DFT results

Crystal & Space group & Functional & Result \\
\hline
lanthanum iridium copper arsenide (La2Ir4CuAs3) & #115 & r²SCAN & average La Bader charge 1.63 e; average Ir Bader charge -0.76 e; average Cu Bader charge 0.12 e; average As Bader charge -0.11 e \\
LaBi & Fm-3m & r²SCAN+rVV10 & average La Bader charge 1.56 e; average Bi Bader charge -1.56 e \\
magnesium aluminum boride (Mg2Al3B10) & #191 & r²SCAN & average Mg Bader charge 1.67 e; average Al Bader charge 2.37 e; average B Bader charge -1.04 e \\
CuAg4 intermetallic & #129 & r²SCAN & average Cu Bader charge 0.05 e; average Ag Bader charge -0.01 e \\
In2HfF6 & P-3m1 & r²SCAN & average In Bader charge 0.87 e; average Hf Bader charge 2.93 e; average F Bader charge -0.78 e \\
lanthanum rhodium platinum nitride (La6Rh2PtN) & #146 & r²SCAN & average La Bader charge 1.23 e; average Rh Bader charge -1.86 e; average Pt Bader charge -1.81 e; average N Bader charge -1.83 e \\
potassium mercury neptunium oxide (K2HgNp3O12) & #12 & r²SCAN & average K Bader charge 0.92 e; average Hg Bader charge 1.09 e; average Np Bader charge 2.93 e; average O Bader charge -0.98 e \\
SrPdAg4 intermetallic & #187 & r²SCAN & average Sr Bader charge 1.43 e; average Pd Bader charge -0.56 e; average Ag Bader charge -0.22 e \\
cesium indium bromide (Cs4InBr6) & #128 & r²SCAN+rVV10 & average Cs Bader charge 0.83 e; average In Bader charge 1.06 e; average Br Bader charge -0.73 e \\
zinc indium selenide (Zn4InSe5) & #160 & r²SCAN+rVV10 & average Zn Bader charge 0.82 e; average In Bader charge 0.82 e; average Se Bader charge -0.82 e \\
Mg6RhSn2 intermetallic & #189 & r²SCAN & average Mg Bader charge 1.47 e; average Rh Bader charge -4.16 e; average Sn Bader charge -2.34 e \\
C7H9CuMo3N5O10 & #11 & r²SCAN+rVV10 & average Cu Bader charge 1.29 e; average Mo Bader charge 2.78 e; average C Bader charge 0.50 e; average O Bader charge -1.00 e; average N Bader charge -0.91 e; average H Bader charge 0.15 e \\